We ran r2SCAN on the recoil ejection of ZnF from the surface of rearranged form of amorphous InGaZnO4 with OH, then modified (added HF: 3.4 per nm²) (kick along the outward normal to the group ZnF as a whole with ligands that it shared with its neighbours, which has 3 Zn-O and 1 F-Zn bonds to the surface and whose Zn lies 1.29 Å below the highest atom, 1.16 nm² cell at 0 K) (remark: a learned potential made the glass) and found that its mean partial charge from Bader analysis on the zinc attached to it before momentum transfer is 1.36 e.